Calculated properties

interstitially incorporated Cs in amorphous InGaZnO4, q = +1, mean over supercells | r2SCAN (remark: a learned potential made the glass) | Bader charge of Cs at the start of migration 0.82 e | total spin moment at the initial state (IS) of the hop 0 μB | d_min(Cs–X), X = any atom, migration initial state 2.74 Å | strain energy of the glass in the initial state of migration 1.76 eV